formula & symmetry & case & theory & remark & ionization potential [eV] \\
\hline
orthorhombic MgPb₂Sn₂Se₅ & Imm2, #44 & (010) surface, 12.0 Å thin film & TASK & - & 4.24 \\
monoclinic Bi₅SbSe₃Te₆ & Cm, #8 & nanosheet, layer number N = 1 & DFT-LDA & doubtful & 5.47 \\
orthorhombic Mg₂MnGaN₄ & Pmn2₁, #31 & (010) surface, 11.4 Å thin film & HSE06 hybrid DFT & - & 4.47 \\
ScGaN2 & R-3m & (10-10) surface, 3.6 Å film & GAM & - & 4.22 \\